DFT results

hexagonal SrMgGe4 (space group P6/mmm, no. 191) / HSE06 / calculated band gap: 0.00 eV
beta-TaRu, under an applied pressure of 3 GPa / LDA (VWN) / calculated band gap: 0.00 eV
MgLi3 (space group Pm-3m) / GW (G0W0 from PBE) / calculated band gap: 0.00 eV
hexagonal Mg4Nb2Se9 (space group P63/m, no. 176) / PBEsol / calculated band gap: 1.04 eV
trigonal MoInO4 (space group P-3m1, no. 164) / DD-r²SCANH / calculated band gap: 5.87 eV
tetragonal KFe2S2 (space group I4/mmm, no. 139) / LDA / calculated band gap: 0.00 eV
CuInSi2O6 (space group R3), +1% biaxial strain in the (0001) plane, other dimensions held / PBEsol / calculated band gap: 0.16 eV
BaSBr (space group C2/m) / GLLB-SC / calculated band gap: 4.05 eV